r2SCAN+rVV10 predicts that W(NtBu)2(NMe2)2 adsorbed on a free monolayer of WS2 (molecularly adsorbed at 0.72 per nm²) has a deformation energy of the surface of 0.00 eV, a deformation energy of the adsorbate of 0.01 eV, an interaction energy of the deformed adsorbate and surface of -0.82 eV and a nonlocal dispersion term of the adsorption energy of -0.72 eV.
rev-vdW-DF2 predicts that atomic Al adsorbed on Al/Rh-terminated RhAl(110) precovered with 5.9 P per nm² (supercell area of 1.01 nm²) (remark: this method missed its lab check on clean surfaces; the surface itself rearranges) has a formation energy (against Al(s)) of -0.74 eV and a change in adsorption energy from the clean surface (positive if weaker) of -0.14 eV.
HSE06 on r2SCAN geometries gives an In atom (bonded to 6 O; to 5 O without the defect; 3.44 Å from the defect) at an O vacancy holding two H (charge 0; as two H on metals; the missing O was bonded to 1 In and 2 Zn; nearest metals Zn at 2.0 Å, In at 2.1 Å, Zn at 2.3 Å, In at 3.4 Å and In at 3.4 Å) in amorphous InZnO_x (In/Zn = 2/1) (remark: such values missed their lab check, which had only other elements; a learned potential made the glass) a quadrupole coupling C_Q of ¹¹⁵In of -274 MHz.
r²SCAN predicts that AlTi (space group P4/mmm, #123) (L1₀, compressive loading along [100], remaining stress components relaxed to zero) (remark: run without spin, though a magnetic state lies lower at the highest stress) has a distance between the Ti-Al neighbours that the load stretches most (at 0% compressive strain) of 2.842 Å, a distance between the Ti-Al neighbours that the load stretches most (at 0.8% compressive strain) of 2.849 Å, a distance between the Ti-Al neighbours that the load stretches most (at 2% compressive strain) of 2.861 Å, a distance between the Ti-Al neighbours that the load stretches most (at 4% compressive strain) of 2.884 Å, a distance between the Ti-Al neighbours that the load stretches most (at 6% compressive strain) of 2.907 Å and a distance between the Ti-Al neighbours that the load stretches most (at 8% compressive strain) of 2.932 Å.
LAK on r2SCAN geometries predicts that an O atom (bonded to 1 In and 2 Ga; 2.76 Å from the defect) at an O vacancy holding two H (charge 0; as two H on metals; the missing O was bonded to 3 In and 1 Ga; nearest metals In at 1.9 Å, In at 2.1 Å, Ga at 2.4 Å, In at 2.5 Å and In at 3.9 Å) in amorphous InGaO_x (In/Ga = 1/1) (remark: such values missed their lab check; a learned potential made the glass) has a quadrupole coupling C_Q of ¹⁷O of 4.10 MHz.
collision theory for hard spheres 5 Å across predicts that the gas-phase oxidative addition Rh(MeCp) + SiH4 → RhH(MeCp)(SiH3) (remark: not checked against measurements; no saddle was found, and the real rate may be far lower; one step's saddle wasn't found in DFT; needs a change of spin, so may be far slower; may be far slower at low pressure) has a log10 of an upper bound on the rate constant in cm³ molecule⁻¹ s⁻¹ (100 °C, singlet path, high-pressure limit) of -9.4, a log10 of an upper bound on the rate constant in cm³ molecule⁻¹ s⁻¹ (200 °C, singlet path, high-pressure limit) of -9.3, a log10 of an upper bound on the rate constant in cm³ molecule⁻¹ s⁻¹ (300 °C, singlet path, high-pressure limit) of -9.3 and a log10 of an upper bound on the rate constant in cm³ molecule⁻¹ s⁻¹ (400 °C, singlet path, high-pressure limit) of -9.2.
r²SCAN predicts that a Cl–C defect pair (ClC–CSi) in 4H-SiC (space group P6<sub>3</sub>mc, #186) (4H, q = 0, Cs symmetry) has a mean distance from C to 3 C neighbours (for the defect's C) of 1.615 Å and a net spin moment of 1 μB.
r2SCAN+rVV10 gives F-terminated bixbyite Y<sub>2</sub>O<sub>3</sub>(111) (fluorinated, 3.1 bridging F nm⁻²) with an additional 1.0 HF nm⁻² adsorbed (1.94 nm² supercell) a mean Bader charge (added F bonded to 3 Y) of -0.85 e and a mean F-Y bond length (added F bonded to 3 Y) of 2.441 Å.
r2SCAN+rVV10 gives an N atom (bonded to 2 C and Hf, and to Cu of the surface; one of 3 alike) of intact adsorbed HfCp(NMe2)3 on bare Cu(100) (coverage 0.99 per nm²) a shortest bond length N-C of 1.46 Å, a longest bond length N-C of 1.47 Å, a bond length N-Hf of 2.16 Å, a bond length N-Cu (to the surface) of 2.14 Å and a height above the adsorbate-free surface's top heavy atom of 2.4 Å.
r2SCAN+rVV10 on r2SCAN geometries predicts that the recoil ejection of Si from the surface of oxygen-modified β-Si<sub>3</sub>N<sub>4</sub>(10-10) (formerly bare, 2 N substituted by 3 O, 6.0 per nm²) (Si bonded to 4 O atoms of the slab and 2.42 Å lower than the highest atom, initial velocity along the outward normal, 1.32 nm² supercell, T = 0 K) (remark: not checked against measurements) has a frozen-atom removal energy (to take neutral Si far away with every atom frozen) of 20.86 eV.
RPBE on r2SCAN geometries predicts that a substitutional La impurity at the Nb site (LaNb) in Nb<sub>2</sub>N (space group P-31m, #162) (element-rich limits at μ<sub>i</sub> = μ<sub>i</sub>(pure element) or where a vacancy formation energy reaches zero, other compounds neglected) (remark: not checked against measurements) has a solution energy (Nb-rich, La from bulk La) of 2.61 eV and a solution energy (N-rich, La from bulk La) of 1.39 eV.
HSE06 ΔSCF on r2SCAN+rVV10 geometries predicts that an F atom (in C4F5; bonded to C; F-C 1.35 Å) of reacted hexafluorobutadiene (split into C4F5 (on Si) and F (on Si)) on Si(100)-(2×1) with two F atoms per dimer, one at each end (surface concentration Γ = 0.85 nm⁻²) (remark: its lab check passed, but had no case like this; other products may be lower) has a core-level F 1s binding energy (from the vacuum level of the adsorbate-free surface, calibrated to one measured line) of 692.86 eV.
r2SCAN+rVV10 predicts that a free-standing (101) slab of tetragonal (P42/nmc) HfO<sub>2</sub> with 5 cation layers (indexed with a = 3.6 Å, b = 3.6 Å, c = 5.2 Å, coverage of 1 H<sub>2</sub>O per 45 Å² on each surface) (remark: not checked against measurements; the bare film is only metastable; sensitive to the arrangement of H) has a change in ionisation energy from the bare film (from the bulk band edge, mean of both faces) of -0.45 eV.
r2SCAN-D4/SMD//B3LYP-D4 gives the aqueous cleavage of the Si-O bond of Si(C(CH3)3)(CH3)2-OSiH3 (a cluster model of a silylated oxide or low-k film) by OH⁻ (associative pathway, 3 additional explicit waters, etchant concentration 1 mol/L) (remark: this method missed its lab check; the change with temperature is unreliable) a log10 of the Eyring rate per bond in s⁻¹ (80 °C, 1 mol/L of etchant) of -2.2.
r2SCAN-D4/SMD//B3LYP-D4 with 12 explicit outer waters gives the conversion of [Ge(OH)<sub>4</sub>] to [Ge(C<sub>6</sub>H<sub>5</sub>O<sub>3</sub>)(OH)<sub>3</sub>(H<sub>2</sub>O)] by uptake of one C<sub>6</sub>H<sub>6</sub>O<sub>3</sub> molecule in water (ligand, in any protonation state: maltolate) (remark: not checked against measurements, and ωB97M-V/SMD's mean absolute error on binding constants is 2.5 log units) a log10 of the equilibrium constant at 25 °C of 7.4.
HSE06 predicts that S on P's site next to a vacancy of P in zinc-blende GaP (space group F-43m) (in the lowest form on its migration path) (remark: a rival form or path lies close; not checked against measurements) has a relaxation volume (charge -2, Fermi level at the valence band top) of -4.5 Å³ and a relaxation volume (charge -2, Fermi level at the conduction band bottom) of 2.0 Å³.
RPBE//rev-vdW-DF2 gives the reaction AlH(CH3)2* → Al(CH3)2* + H* on Al-terminated Al3Ta(110) precovered with 8.6 Cl per nm² (1.4 nm² cell) (remark: the layer has a lower arrangement that the search missed; the surface itself rearranges; counts from the reactant's rearranged layer; may include a further rebuilding of the surface; the barrier may be too low, as DFT didn't follow the whole path; it binds differently on the clean surface) an energy of the transition state less that on the clean surface, both relative to the gas of 0.98 eV.
RPBE//rev-vdW-DF2 gives the reaction CoCp2(g) + 1/3 (CH3)2NNH2(g) → Co(s) + 2 CpH(g) + 2/3 HCN(g) (remark: this method missed its lab check, putting depositions too far uphill) an electronic reaction energy of 0.27 eV, a reaction free energy with each gas at 1 bar (200 °C) of -0.85 eV, a reaction free energy with each gas at 1 bar (300 °C) of -1.06 eV and a reaction free energy with each gas at 1 bar (400 °C) of -1.26 eV.
harmonic transition-state theory on r2SCAN+rVV10//rev-vdW-DF2 gives SiIN(CH<sub>3</sub>)<sub>2</sub>* dissociating to N(CH<sub>3</sub>)<sub>2</sub>* + SiI* on Mo/Si-terminated tetragonal MoSi<sub>2</sub> (110) (remark: the same calculation in rev-vdW-DF2 missed its lab check on barriers) a log10 of the backward rate constant in s⁻¹ (300 °C, per site at unit coverages) of 5.2.
detailed balance with unit sticking on RPBE//rev-vdW-DF2 gives surface-bound AlH<sub>2</sub>(MeNC(Me)NMe) on Ru(0001) (Me-amd: N,N'-dimethylacetamidinate) (remark: the same calculation in rev-vdW-DF2 missed its lab check on binding energies; some starts fell apart, so it may be short-lived) a log10 of the desorption rate constant in s⁻¹ (400 °C) of -2.2.
r²SCAN gives a Be–Fe defect pair (Be<sub>i</sub>–Fe<sub>Ga</sub>) in hexagonal GaN (charge +2, Cs symmetry, local vibrational mode: the 4th highest of 5, in a phonon gap) a share of the mode's kinetic energy (on an N 1.66 Å from the defect's Be) of 0.38, a share of the mode's kinetic energy (on an N 1.68 Å from the defect's Be, the higher in share of 2 such) of 0.21, a share of the mode's kinetic energy (on the defect's Be) of 0.15, a share of the mode's kinetic energy (on an N 1.68 Å from the defect's Be, the lower in share of 2 such) of 0.07, a share of the mode's kinetic energy (on a Ga 2.26 Å from the defect's Be) of 0.06 and a share of the mode's kinetic energy (on a Ga 2.27 Å from the defect's Be) of 0.03.
harmonic transition-state theory on rev-vdW-DF2 gives the reaction Al(CH3CH(CH2)CH3)2F* → Al(CH3CH(CH2)CH3)2* + F* on Al-terminated D023-ZrAl3(110) (remark: this method missed its lab check on barriers) a log10 of the forward rate constant in s⁻¹ (200 °C) of 9.0, a log10 of the forward rate constant in s⁻¹ (300 °C) of 9.7, a log10 of the forward rate constant in s⁻¹ (400 °C) of 10.2, a log10 of the backward rate constant in s⁻¹ (300 °C, per site at unit coverages) of 10.6 and a log10 of the reaction probability per collision from the gas (300 °C) of 0.0.
HSE06-D3//r2SCAN+rVV10 gives SiMe4 adsorbed on hydroxylated β-Ga2O3(010), with 5.8 terminal OH and 5.8 bridging OH per nm² (coverage 0.73 per nm², intact) (remark: not checked against measurements) an adsorption energy (negative if bound) of -0.54 eV.
HISS gives a Si dangling bond (backed by three Si, a centre of the Pb family) near the interface of SiO<sub>2</sub> on a Si(001) substrate (model #3) (0.9 Å into the Si from interface 1, total charge 0, reaction: Si-H + HF → Si-F + H2) (remark: one path at one site in one model; not checked against measurements) a forward barrier of 1.77 eV.
r2SCAN+rVV10 predicts that the reaction Se-Se + H2S → Se-SH + H-Se of one molecule with one Se-Se bond in amorphous GeSe2 (at one 2.36 Å bond picked as typical, with the attacked Se bonded to 1 Ge and 1 Se, and the leaving Se to 1 Se and 1 Ge at an angle of 101° to the bond) (remark: barely checked against measurements; a learned potential made the glass; other bonds change too; probably about 0.2 eV too low, to judge by coupled cluster on molecules; the highest of 2 saddles; a higher saddle may lie on the way) has a transition-state energy (relative to the free gas and the empty glass) of 1.44 eV and an activation barrier (from the molecule's lowest state beside the bond) of 1.77 eV.
rev-vdW-DF2 predicts that the step in which adsorbed Ni(CO)<sub>4</sub> and adsorbed O react to give adsorbed Ni(CO)<sub>3</sub> and adsorbed CO<sub>2</sub> on Ni(111) (remark: this method puts whole depositions too far uphill) has a reaction energy (each species adsorbed separately) of -0.02 eV.
harmonic transition-state theory on r2SCAN+rVV10//rev-vdW-DF2 gives the reaction Co(Me-amd)2* → Co(CH3NC(CH2)NCH3)(Me-amd)* + H* on Si-terminated CoSi2(111) precovered with 6.1 Co per nm² (1.49 nm² cell, Me-amd: N,N'-dimethylacetamidinate) (remark: the same calculation in rev-vdW-DF2 missed its lab check on clean surfaces' barriers; may include the slab's own magnetism; the program warned about an electronic state; may be too fast, as any rise to the separated fragments isn't counted; may be bound too weakly, as this method favours another spin) a log10 of the forward rate constant in s⁻¹ (200 °C) of 5.1, a log10 of the forward rate constant in s⁻¹ (300 °C) of 6.3, a log10 of the forward rate constant in s⁻¹ (400 °C) of 7.2 and a log10 of the reaction probability per collision from the gas (300 °C) of 0.0.
r2SCAN on HSE06 geometries predicts that W on Hf's site next to interstitial H in HfZrO4 (space group Pc) (polar orthorhombic phase, Hf and Zr in alternate (001) planes, charge -2, spin 1/2, about C1 symmetry, nucleus: Zr with 7 O at 2.03 to 2.35 Å, 3.76 Å from the atom with the most spin) (remark: hardly checked against measurements for such a metal; the isotropic part is numerically unsure by about 3 MHz; the isotropic part lacks core polarization; in a test radical the isotropic part was over 25% off the all-electron value) has an isotropic ⁹¹Zr hyperfine coupling a of -7.13 MHz.
PBEsol on r2SCAN geometries gives Na dissolved in ZrC (space group Fm-3m, #225) (element-rich limits at μ<sub>i</sub> = μ<sub>i</sub>(pure element) or where a vacancy formation energy reaches zero, other compounds neglected) (remark: the same calculation in r2SCAN missed its lab check) an equilibrium activation energy of diffusion by Zr vacancies, from its most stable site (Zr-rich) of 9.99 eV and an equilibrium activation energy of diffusion by Zr vacancies, from its most stable site (C-rich) of 9.02 eV.
r2SCAN+rVV10//rev-vdW-DF2 gives the reaction 3 Al(CH3CH(CH2)CH3)3(g) + Ni(CO)4(g) → NiAl3(s) + 9 CH3C(CH2)CH3(g) + 4 CO(g) + 9/2 H2(g) (remark: this method missed its lab check, putting depositions too far uphill) an electronic reaction energy of 8.35 eV, a reaction free energy with each gas at 1 bar (200 °C) of -2.41 eV, a reaction free energy with each gas at 1 bar (300 °C) of -4.34 eV and a reaction free energy with each gas at 1 bar (400 °C) of -6.27 eV.
PBEsol on r2SCAN+rVV10 geometries predicts that perovskite SrTiO<sub>3</sub>:Ca,Zr (4 Ca_Sr + 4 Zr_Ti per 8 f.u.) (one SQS supercell relaxed to zero stress, P1 symmetry, pseudocubic a ≤ b ≤ c) (remark: this method missed its lab check) has an optical permittivity along a of 5.28, an optical permittivity along b of 5.21 and an optical permittivity along c of 5.20.
CCSD(T)//ωB97X-D3(BJ) gives the gas-phase dissociative electron attachment e⁻ + AsMe2(tBu) → AsMe2 + tBu⁻ (remark: not checked against measurements) a thermochemical threshold energy at 0 K of 2.54 eV.